* reaction Ru(Me-amd)2(CO)2* + H* → Ru(Me-amd)(CO)2* + HMe-amd* on Ru(0001) precovered with 10.1 H per nm², 1.59 nm² cell, HMe-amd: N,N'-dimethylacetamidine, Me-amd: N,N'-dimethylacetamidinate: r2SCAN+rVV10//rev-vdW-DF2 (remark: the same calculation in rev-vdW-DF2 missed its lab check on clean surfaces' barriers; the search may have missed a lower arrangement of the layer; the barrier may be too low, as DFT didn't follow the whole path) activation barrier from reactants adsorbed at infinite separation 1.57 eV
* surface reaction RhCl(PF3)2(ads) + Al(ads) → Rh(PF3)2(ads) + AlCl(ads) on Rh(100): rev-vdW-DF2 (remark: this method missed its lab check; a bond is so stretched that an adsorbate may be little more than its pieces; the barrier may be far too high, as the path may not begin at the reactant's lowest pose) activation barrier from reactants adsorbed at infinite separation 0.44 eV
* the reaction Ta(NH2)Cp2* + H* → Ta(NH2)(Cp)* + CpH* on N-terminated ε-TaN(10-11): optB88-vdW//rev-vdW-DF2 (remark: the same calculation in rev-vdW-DF2 missed its lab check; only an estimate, as no saddle converged) activation barrier from reactants adsorbed at infinite separation 1.70 eV
* the reaction Sc(N(CH3)2)2* + H* → Sc(N(CH3)2)* + HN(CH3)2* on Sc/Si-terminated ScSi(010) (axes c < a < b): rev-vdW-DF2 (remark: this method missed its lab check; the saddle is only one stage's, and another may be higher; a lower minimum lies just before the saddle; DFT didn't follow the whole path) activation barrier from reactants adsorbed at infinite separation 1.61 eV
* the reaction Co(CH2CHCH2)(CO)3* + O* → Co(CH2CHCH)(CO)3* + OH* on Co(0001): rev-vdW-DF2 (remark: this method missed its lab check; a ligand is bound by another atom than usual) activation barrier from reactants adsorbed at infinite separation 1.18 eV
* reaction NiCp(NO)* + H* → Ni(NO)* + CpH* on Al-terminated NiAl(100): RPBE//rev-vdW-DF2 (remark: an adsorbate's ring lies on the surface, and has nearly left its metal; only an estimate, as no saddle converged) activation barrier from reactants adsorbed at infinite separation 1.75 eV
* reaction MoF5* + SiCl3* → MoF4* + SiCl3F* on Mo/Si-terminated tetragonal MoSi2(110): optB88-vdW//rev-vdW-DF2 (remark: the same calculation in rev-vdW-DF2 missed its lab check) activation barrier from reactants adsorbed at infinite separation 0.74 eV
* surface reaction C5H5* + O* → cyclo[CCHCHCHCH]* + OH* over Ir(100): rev-vdW-DF2 (remark: this method missed its lab check) activation barrier from reactants adsorbed at infinite separation 1.08 eV
* the reaction Ti(N(CH3)2)2Cl2* + SiI3* → Ti(N(CH3)2)2Cl* + SiClI3* on Si-terminated C49-TiSi2(021) (axes a < c < b): optB88-vdW//rev-vdW-DF2 (remark: the same calculation in rev-vdW-DF2 missed its lab check; the surface itself rearranges; an adsorbate has partly split; further bonds break past the saddle; the top lies below the separated reactants or products) activation barrier from reactants adsorbed at infinite separation 0.89 eV
* the reaction MoH2Cp2* + O* → MoH2(Cp)* + cyclo[CH(O)CHCHCHCH]* on Mo(110) precovered with 6.8 O per nm², 1.75 nm² cell: RPBE//rev-vdW-DF2 (remark: an adsorbate's ring lies on the surface, and has nearly left its metal; the barrier may be far too high, as the path may not begin at the reactant's lowest pose; the barrier may be too low, as DFT didn't follow the whole path; DFT didn't follow the whole path) activation barrier from reactants adsorbed at infinite separation 1.77 eV
* reaction Zr(N(CH3)2)4* + H* → Zr(N(CH3)2)3* + HN(CH3)2* on Al-terminated D023-ZrAl3(110): rev-vdW-DF2 (remark: this method missed its lab check) activation barrier from reactants adsorbed at infinite separation 1.24 eV
* AlH2* + CuCl* -> AlH2Cl* + Cu* on Al/Cu-terminated θ CuAl2 (101): RPBE//rev-vdW-DF2 activation barrier from reactants adsorbed at infinite separation 0.30 eV
* reaction TiBr4* + Al* → TiBr3* + AlBr* on Al-terminated γ-TiAl(110) precovered with 17.5 Al per nm², 1.37 nm² cell: RPBE//rev-vdW-DF2 activation barrier from reactants adsorbed at infinite separation 0.27 eV, difference in gas-referenced transition-state energy between the covered and clean surfaces (covered − clean) 0.80 eV
* surface step W(CH3)6* + H* → W(CH3)5* + CH4* on Si-terminated tetragonal WSi2(112) with 7.2 H per nm² already adsorbed, 1.24 nm² cell: RPBE//rev-vdW-DF2 (remark: the layer rearranges into a higher form than its reference, and a lower one may exist) activation barrier from reactants adsorbed at infinite separation 0.66 eV
* reaction TaI5* + H* → TaI4* + HI* on Si-terminated TaSi2(10-12) precovered with 13.8 H per nm², 1.53 nm² cell: rev-vdW-DF2 (remark: this method missed its lab check on clean surfaces' barriers; the surface itself rearranges; the layer rearranges into a higher form than its reference, and a lower one may exist; only an estimate, as no saddle converged) activation barrier from reactants adsorbed at infinite separation 1.88 eV
* the reaction CoCl2* + Si* → CoCl* + SiCl* on Co/Si-terminated CoSi(100) precovered with 13.7 Si per nm², 1.17 nm² cell: RPBE//rev-vdW-DF2 (remark: it may split as it lands; the surface itself rearranges; the barrier may be too high, as the path starts above the reactants' lowest state; a lower path, on which other bonds change too, may exist; the path may rise further; the barrier may be too low, as DFT didn't follow the whole path; only an estimate, as no saddle converged) activation barrier from reactants adsorbed at infinite separation 1.03 eV